Computed values

We ran LDA on CdI2-type TiTe₂ and found that its resistivity times mean free path, ρλ (along c) is 40.05 10⁻¹⁶ Ω m².
When K₄HBr₃ in P4/mmm is calculated with r²SCAN (remark: doubtful: it includes the strain energy of another functional's geometry), the energy of formation is -1.6 eV per atom.
When ordered ZrS₁.₅Te₀.₅ in P3m1 is calculated with PBE+D3(BJ), the energy of formation is -1.3 eV per atom.
When MoVS4 in P-6m2 (-2.4% biaxial strain in the (0001) plane) is calculated with PBE+D3(BJ), the net moment is 0.1 μB per atom.
We ran r²SCAN+D3(BJ) on Mg₃HgS₂Se₂ in Cmm2 and found that its calculated smallest direct gap is 1.986 eV.
We ran SevenNet-l3i5 (machine-learned potential) on MnHfO3 in R3c and found that its elastic constant C44 is 75.38 GPa, its Poisson's ratio (Hill average) is 0.319, its longitudinal speed of sound in a polycrystal is 5.875 km/s, its transverse speed of sound in a polycrystal is 3.031 km/s and its elastic Debye temperature is 437.1 K.
We ran r²SCAN on ordered RuGe₀.₂₅Si₀.₇₅ in R3 (ε = +2.4% along [0001], all other strain components zero) and found that its energy relative to the unstrained cell is 8.724 meV/atom and its uniaxial stress, positive in tension is 8.704 GPa.
We ran r²SCAN on Zr₂W₃Si₄ in C2/m and found that its energy of formation is 0.0 eV per atom.
We ran r²SCAN on ZnBe₂H₆ in C222 and found that its volume is 10 Å³ per atom.
When AlGa₆InN₈ in P4̄2m (under biaxial strain of -2.4% in the (001) plane) is calculated with PBE, the strain normal to the (001) plane is 2.527 %.
When zinc blende BiGa in F4̄3m (-0.8% [001] uniaxial strain) is calculated with PBEsol+D3(BJ) (remark: doubtful: the k-mesh, or the interpolation on it, may be too coarse), the density of states within about 0.2 eV of the Fermi level is 0.084 states/eV per atom.
When SnNiPd₂ in Pmmn is calculated with PBE, the volume is 15 Å³ per atom.